Calculated properties

a stack of MoS2, MoS2 and WS2 (bottom to top) in AbA CaC AcA stacking (sites lettered from the bottom, anions in capitals, strained to a common lattice) was studied in r2SCAN+rVV10 (remark: not checked against measurements), where its layer 2 character of the conduction-band minimum (bottom layer = 1) equals 100 % and its layer 3 character of the conduction-band minimum (bottom layer = 1) equals 0.00 %.